First-principles data

rutile SnO2 in P42/mnm, Ca on Sn's site, charge -1, spin 1/2, about Cs symmetry, nucleus: Sn with 6 O at 2.05 to 2.07 Å, 4.72 Å from the atom with the most spin, mean of 2 alike by DD-PBE0 on HSE06 geometries (remark: the isotropic part lacks core polarization) -> a_iso(¹¹⁹Sn) 15.8 MHz, anisotropic ¹¹⁹Sn hyperfine coupling constant b (A∥ = a + 2b) -0.99 MHz